Calculated properties

formula, case, method, remark, result
amorphous oxide of In and Zn in the atomic ratio 2:1, "O atom (bonded to 4 In at 2.07 to 2.29 Å), no defects, quench #3", HSE06 on r²SCAN geometries, such values missed their lab check; a learned potential made the glass, ¹⁷O quadrupolar coupling constant C_Q -2.61 MHz
amorphous In-Ga-Zn-O (In:Ga:Zn = 3:2:1), "O atom (bonded to 2 In and 2 Ga; 3.76 Å from the defect) at interstitial H (charge +1; as a hydroxyl; nearest metals In at 2.5 Å, Zn at 2.5 Å, Zn at 2.8 Å, In at 2.9 Å and In at 3.0 Å)", DFT (r2SCAN), such values missed their lab check; a learned potential made the glass, ¹⁷O quadrupolar coupling constant C_Q 2.80 MHz; η_Q 0.87